DFT results

1. Zn5CdS6 (R3, rhombohedral): r2SCAN+rVV10 theoretical largest spacing between adjacent energy levels near the Fermi level 2.473 eV, theoretical energy gap between occupied and unoccupied states 2.473 eV
2. Cu2HgO4 (I41/amd): DFT-HSE06 theoretical largest spacing between adjacent energy levels near the Fermi level 2.091 eV, theoretical energy gap between occupied and unoccupied states 2.091 eV